Simulation summary

Formula; Space group; Functional; Cell volume per atom [Å³/atom]
In2GaAsPSb; P1; r2SCAN+D3(BJ); 27